Cs2TaBrCl3I2 [Fmm2] / r²SCAN / ΔH_f -1.66 eV/atom
Ni2SnAs [Pmmn] / rVV10 / electronic density of states near the Fermi level (within about 0.4 eV) 0.527 states/eV per atom
orthorhombic Cr2Co2NiPt3 [Fmmm, orthorhombic] / r²SCAN (remark: doubtful: the cell isn't fully relaxed) / net magnetic moment μ 1.40 μB/atom
anatase (titanium(IV) oxide), Pd_Ti center, 1 in 10 / optB86b-vdW (remark: doubtful: it includes the strain energy of another functional's geometry) / substitution energy 9.13 eV
hexagonal Mg5Zn [P-6m2, hexagonal], (11-20) facet, 9.4 Å film / HSE (remark: doubtful) / electronic density of states near the Fermi level (within about 0.2 eV) 0.356 states/eV per atom
monoclinic Ba2AgB2O6 [C2/m, monoclinic], V_O[0] center (site 1 of 2), 66-atom cell, from the pure elements / r²SCAN / ΔE_f 2.96 eV
orthorhombic TaW3Mo4 [Immm, orthorhombic], (010) facet, 8.9 Å film / GGA-PBEsol / electronic density of states near the Fermi level (within about 0.2 eV) 0.724 states/eV per atom
Ir5Rh4 [I4/mmm], (100) surface, 16.1 Å film / r²SCAN / work function 4.68 eV